Calculated properties

Crystal & Space group & Theory & Colour parameter L* & CIE 1976 a* coordinate & b* (CIELAB color) & Chroma C* \\
\hline
Zn$_4$Au$_4$Mg$_3$ & Immm, no. 71 & r2SCAN meta-GGA & 91 & 2 & 1 & 2 \\
Y$_6$Ge$_2$SbS$_3$ & C2/m, no. 12 & r2SCAN meta-GGA & 65 & 1 & 0.00 & 1 \\
WNb$_5$Ta$_4$ & P4/mmm, no. 123 & r2SCAN meta-GGA & 76 & 1 & -2 & 2 \\
Al$_2$Ag$_2$Ca & P4/nmm, no. 129 & r2SCAN meta-GGA & 88 & -5 & 9 & 10 \\
Y$_4$Sb$_3$Te & Pmmm, no. 47 & r2SCAN+rVV10 & 67 & -3 & -1 & 3 \\
Y2ScMgN & P4/mmm & r2SCAN meta-GGA & 73 & 0.00 & 0.00 & 0.00 \\
Au$_3$NiY$_2$ & Pmm2, no. 25 & r2SCAN meta-GGA & 78 & 3 & 7 & 7 \\
PdAg2Au3 & Fddd & r2SCAN meta-GGA & 82 & 1 & 9 & 9 \\
ordered W$_{0.5}$Mo$_{0.5}$Ni$_3$ & Pmm2, no. 25 & r2SCAN meta-GGA & 84 & 1 & -2 & 2 \\
Pt$_5$Pd & Cmmm, no. 65 & r2SCAN meta-GGA & 91 & 1 & 4 & 4 \\
PtScSr & P4/nmm, no. 129 & r2SCAN meta-GGA & 76 & 6 & 16 & 17 \\
ZrSiSe & P4/nmm, no. 129 & r2SCAN meta-GGA & 71 & -3 & 1 & 3 \\
Zr2NiAs2 & P63/mmc & r2SCAN meta-GGA & 77 & 5 & 7 & 9 \\
Cu$_4$Sr$_2$GeP$_3$ & P-4m2, no. 115 & r2SCAN meta-GGA & 65 & 10 & 1 & 10 \\
AuPt$_6$Fe & P4/mmm, no. 123 & r2SCAN meta-GGA & 88 & 0.00 & 3 & 3 \\
Ru$_2$NiNb$_3$ & Cmmm, no. 65 & r2SCAN meta-GGA & 80 & 1 & 0.00 & 1 \\
Sc5As4P & I4/m & r2SCAN meta-GGA & 71 & 0.00 & 2 & 2 \\
SrLaGe3 & Cmcm & r2SCAN meta-GGA & 70 & 6 & -3 & 7 \\
InRh$_5$Ca$_2$As$_2$ & P4/mbm, no. 127 & r2SCAN meta-GGA & 78 & -2 & 8 & 8 \\
Bi$_2$La$_3$S & P-3m1, no. 164 & r2SCAN+rVV10 & 66 & 0.00 & 0.00 & 0.00 \\
SnGa$_2$Rh & Cmcm, no. 63 & r2SCAN meta-GGA & 82 & -2 & 3 & 4 \\
Zr$_2$GeN & P6$_3$/mmc, no. 194 & r2SCAN meta-GGA & 78 & -1 & -2 & 2 \\
Zr$_2$ScK$_3$S$_6$ & C2/m, no. 12 & r2SCAN meta-GGA & 46 & 3 & -19 & 19 \\
Sc2PtAu6 & C2/m & r2SCAN meta-GGA & 76 & -1 & 3 & 3 \\
In$_2$Ag$_7$Sr$_3$ & R-3m, no. 166 & r2SCAN meta-GGA & 89 & 0.00 & 4 & 4 \\
Sc2TiGaC & P4/mmm & r2SCAN meta-GGA & 78 & -3 & 0.00 & 3 \\
In$_2$Se & P-3m1, no. 164 & r2SCAN+rVV10 & 82 & -7 & 0.00 & 7 \\
Al$_2$Ba & Fd-3m, no. 227 & r2SCAN meta-GGA & 80 & 3 & -2 & 3 \\
Zn$_2$TaHf$_3$ & P4/mmm, no. 123 & r2SCAN meta-GGA & 77 & 0.00 & 1 & 1 \\
ZnIrCaSr & R3m, no. 160 & r2SCAN+rVV10 & 74 & 4 & -7 & 8 \\
Au$_3$Zr$_3$Mg$_2$ & P6$_3$/mcm, no. 193 & r2SCAN meta-GGA & 83 & 0.00 & 10 & 10 \\
YMnNi$_{2}$ & R-3m, No. 166 & r2SCAN meta-GGA & 80 & 2 & 1 & 2 \\